Simulation summary

[r²SCAN] orthorhombic Tl2U2O7 (thallium uranium oxide) (Imma, No. 74): B0 = 81 GPa